crystal & symmetry & functional & density [g/cm³] & energy above competing phases [meV/atom] & cohesive energy [eV/atom] \\
\hline
ScIrTe & F-43m & DFT-r2SCAN & 9.69 & 73 & 5.48 \\